crystal & theory & remark & result \\
\hline
step in which adsorbed HCOOH and adsorbed O react to give adsorbed HCOO and adsorbed OH on Ru(10-15) & harmonic transition-state theory on optB88-vdW//rev-vdW-DF2 & the same calculation in rev-vdW-DF2 missed its lab check on barriers; the barrier may be too low, as DFT didn't follow the whole path & log10 of the forward reaction rate per site in s⁻¹ at unit coverages and 200 °C 10.0; log10 of the forward reaction rate per site in s⁻¹ at unit coverages and 300 °C 10.5; log10 of the forward reaction rate per site in s⁻¹ at unit coverages and 400 °C 10.9; log₁₀(k_−1/s⁻¹), reverse step, per site with θ = 1 for each reacting adsorbate, T = 300 °C 1.9 \\
CHCCH* → CHC* + CH* on Mo(321) & harmonic transition-state theory on RPBE//rev-vdW-DF2 & - & log10 of the forward rate constant in s⁻¹ at 200 °C 5.2; log10 of the forward rate constant in s⁻¹ at 300 °C 6.6; log10 of the forward rate constant in s⁻¹ at 400 °C 7.7; log₁₀(k_−1/s⁻¹), reverse step, per site with θ = 1 for each reacting adsorbate, T = 300 °C 2.3 \\